DFT (PBEsol) gives Hg6S2Te3Se (P1) a frequency of the lowest Γ-point optical mode (negative values denote imaginary frequencies) of 21.29 1/cm.
GLLB-SC gives chalcopyrite AgGaSe2 (uniaxial [110] strain of +2.4%) a theoretical E_g (direct) of 1.110 eV. Measurements on unstrained AgGaSe2 (I-42d) find a band gap of 1.83 eV (direct).
r2SCAN meta-GGA predicts that the Zr-Rh compound ZrRh (Cmcm) has a density of electronic states g(E) within roughly 0.2 eV on either side of the Fermi level of 0.701 states/eV per atom, a Fermi velocity averaged over the Fermi surface of 4.050 10⁵ m/s, an unscreened plasma energy averaged over polarisation directions of 4.444 eV and an orientationally averaged ρλ figure of merit of 11.80 10⁻¹⁶ Ω m².
PET-OMAD-S (machine-learned potential) gives calcium magnesium carbide (Ca6Mg2C) (Fm-3m) a volume per atom of 30.9 A^3/atom.
PET-OMAD-S (machine-learned potential) gives the W-Ir-Al compound WIr5Al4 (P4/mmm) a G_VRH of 125.2 GPa, a modulus of elasticity (Hill average) of 321.2 GPa, a second-order elastic constant C11 of 455.2 GPa, a second-order elastic constant C12 of 129.1 GPa, a second-order elastic constant C13 of 196.3 GPa and a second-order elastic constant C33 of 292.1 GPa.
SCAN+rVV10 predicts that tin germanide (Sn7Ge) (I-42m) has a volume per atom of 26.1 A^3/atom.
DFT (PBEsol) gives the Cr-Co-Zn compound Cr3Co4Zn (R-3m) a density of electronic states g(E) within roughly 0.2 eV on either side of the Fermi level of 0.911 states/eV per atom, a spin polarization near E_F of 91.61 % and a largest local spin magnetic moment μ_spin of 1.349 μ_B.
SevenNet-l3i5 (machine-learned potential) predicts that lead zirconium niobium oxide (Pb2ZrNbO6) (R3m) has a second-order elastic constant C44 of 38.64 GPa, a Voigt-Reuss-Hill Poisson ratio ν_VRH of 0.360, a v_L (polycrystal) of 4.699 km s⁻¹, a polycrystalline transverse sound velocity of 2.199 km s⁻¹ and a θ_D from elastic constants of 301.6 K.
HISS gives CaZr2SO8 (Cmmm) a theoretical band gap of 4.11 eV.
r²SCAN+D3(BJ) predicts that GdHBr2 (P6_3/mmc) (in the unit cell of ErHBr2) has a frequency of the lowest Γ-point optical mode (negative values denote imaginary frequencies) of 19.04 1/cm.
PET-OMat-S (machine-learned potential) gives the Ca-Au-Zn compound Ca2AuZn3 (Cm) a frequency of the lowest Γ-point optical mode (negative values denote imaginary frequencies) of 65.47 1/cm.
r2SCAN meta-GGA predicts that BaCdO2 (Pnma) (on the lattice of SrCdO2) has a theoretical E_g (direct) of 1.801 eV.
rVV10 predicts that TeP2O6F2 (P-3) ((0001)-plane biaxial strain: +1%, cell clamped out of plane) (remark: without LO-TO splitting) has a highest Γ-point phonon frequency of 999 1/cm.
r2SCAN meta-GGA gives Cd2SnSiP4 (I-4) (+2.4% isotropic strain within the (110) plane) a c lattice constant of 11.32 Å, a ρ of 4.274 g/cm3, a ⟨d_NN⟩ of 2.387 Å, a shortest Sn nearest-neighbour distance of 2.536 Å, a longest Sn–neighbour distance in the first coordination sphere of 2.557 Å and a perpendicular strain ε_⊥ along the (110) normal of -1.588 %.
TASK gives potassium sodium thallium chloride (KNa2TlCl4) (P2/m) a hole effective mass m_h* harmonically averaged over directions of 1.580 m_0.
DFT (PBEsol) predicts that lead zinc telluride (Pb3Zn2Te5) (C2/m) has a formation energy per atom of -0.24 eV per atom.
DFT (PBEsol) predicts that Ti2PtAl5 (Cmmm) has a volume per atom of 15.1 A^3/atom.
r2SCAN meta-GGA predicts that CSi9 (Imm2) has a volume per atom of 17.8 A^3/atom.
vdW-DF2 predicts that sodium silver antimonide (Na3Ag3Sb2) (R-3m) (+2% strain along [0001], no Poisson relaxation) has an E(ε) − E(0) of 1.028 meV/atom and a σ_uniaxial (tensile > 0) of 0.644 GPa.
N12 gives sodium aluminum iodide (NaAlI4) (I-4) (in the unit cell of CuAlI4) a frequency of the lowest Γ-point optical mode (negative values denote imaginary frequencies) of 22.62 1/cm, a direction-averaged optical dielectric constant of 3.360, a polarization-averaged long-wavelength refractive index of 1.833 and a birefringence (n_e − n_o) of 0.017.
HSE06 hybrid DFT gives yttrium indium oxide (Y3InO) (Pm-3m) a theoretical band gap of 0.00 eV.
TM gives BaTa2F6 (P-31m) a formation energy per atom of -2.72 eV per atom.
MS-PBEl gives SrCuSbF (P4/nmm) a formation energy per atom of -1.67 eV per atom.
SCAN+rVV10 predicts that ScNi2P2 (P-3m1) has a density of electronic states g(E) within roughly 0.2 eV on either side of the Fermi level of 0.788 states/eV per atom.
HSE06 hybrid DFT predicts that yttrium aluminum nitride (Y3AlN4) (R3m) has a theoretical E_g (direct) of 3.168 eV.
r2SCAN meta-GGA predicts that NbN (Fm-3m) has a density of electronic states g(E) within roughly 0.4 eV on either side of the Fermi level of 0.443 states/eV per atom and a highest phonon frequency at q = 0 for the cell used in the calculation of 448.2 1/cm.
DFT (PBEsol) predicts that Hf2SnSiO8 (Cmm2) has a m_e* of 0.47 m_0.
WC predicts that MoWGe4 (Cmmm) (at 3 GPa) has a volume per atom of 14.8 A^3/atom.
TM predicts that the Lu-Zn-In compound LuZn2In (Fm-3m) has a volume per atom of 18.7 A^3/atom.
SevenNet-l3i5 (machine-learned potential) gives Ba2TiS2Te2 (I4/mmm) (remark: without LO-TO splitting) a highest Γ-point phonon frequency of 221 1/cm.
PET-OMat-S (machine-learned potential) gives Mo5Ir (Cmmm) (remark: without LO-TO splitting) a highest Γ-point phonon frequency of 237 1/cm.
DFT (PBEsol) predicts that the Sc-Ni-Mg compound ScNiMg (P-62m) has a frequency of the lowest Γ-point optical mode (negative values denote imaginary frequencies) of 99.68 1/cm, a phonon resistivity ρ_ph perpendicular to c at T = 300 K of 122.5 μΩ·cm, an e-ph resistivity at 300 K (I ∥ c) of 50.46 μΩ·cm, an electron-phonon interaction constant lambda of 0.609 and an electronic mean free path ℓ at 300 K of 2.227 nm.